La$_3$Co$_3$Ni$_3$As$_5$P (Cmme), closely spaced dopants | r2SCAN+rVV10 | density of states within about 0.4 eV of the Fermi level 0.546 states/eV per atom | interaction energy of the pair (negative for attraction) -0.069 eV
Y3PdIn2Al3 (P31m), neutral H interstitial, 27-atom cell | HSE06 | density of states within about 0.4 eV of the Fermi level 0.261 states/eV per atom
U$_4$Re$_7$Si$_6$ (Im-3m), neutral Si vacancy ($\mathrm{V_{Si}}$), periodic cell with 34 atoms | r2SCAN+D3(BJ) | density of states within about 0.4 eV of the Fermi level 0.888 states/eV per atom
CsSnSb (C2/m), neutral Sb vacancy ($\mathrm{V_{Sb}}$), periodic cell with 36 atoms | BEEF-vdW | density of states within about 0.4 eV of the Fermi level 0.224 states/eV per atom
SrPd$_3$P (C2/m), neutral Pd vacancy ($\mathrm{V_{Pd}}$) (12-fold site), periodic cell with 30 atoms | PBEsol | density of states within about 0.4 eV of the Fermi level 0.418 states/eV per atom
Sc$_4$As$_3$Te (Cmmm), I-on-Te substitution ($\mathrm{I_{Te}}$), substituted fraction x = 1/4 | PBEsol | density of states within about 0.4 eV of the Fermi level 0.330 states/eV per atom
Ti$_3$Al$_7$ (P-1), neutral Al-on-Ti antisite ($\mathrm{Al_{Ti}}$) (next to 10 Al and 2 Ti), periodic cell with 30 atoms | OFR2 | density of states within about 0.4 eV of the Fermi level 0.464 states/eV per atom
BaRuRhP2 (I-4m2) | HSE06 | density of states within about 0.4 eV of the Fermi level 0.285 states/eV per atom
Si$_7$C$_5$ (Pm) | PBEsol | density of states within about 0.4 eV of the Fermi level 0.168 states/eV per atom
CaNbIr$_2$Zn (F222) | PBEsol | density of states within about 0.4 eV of the Fermi level 0.538 states/eV per atom
Ni4AgIn (F-43m), Au substituting for Ni, 1 in 16 | HSE06 (remark: not the ground state; doubtful) | density of states within about 0.4 eV of the Fermi level 0.622 states/eV per atom
TiTaNi$_2$Si$_2$ (Amm2) | HSE06 | density of states within about 0.4 eV of the Fermi level 0.430 states/eV per atom
CuAu-type NbIr, Zr-on-Ir substitution ($\mathrm{Zr_{Ir}}$), substituted fraction x = 1/16 | LDA | density of states within about 0.4 eV of the Fermi level 0.744 states/eV per atom
Zr$_6$RhSn (Pm-3), Au-on-Rh substitution ($\mathrm{Au_{Rh}}$), substituted fraction x = 1/4 | HSE06 | density of states within about 0.4 eV of the Fermi level 0.825 states/eV per atom
Nb$_5$Ru$_3$ (Cmmm) | TPSS | density of states within about 0.4 eV of the Fermi level 0.842 states/eV per atom
MgScCo$_4$B$_4$ (P4/mmm) | r2SCAN | density of states within about 0.4 eV of the Fermi level 0.386 states/eV per atom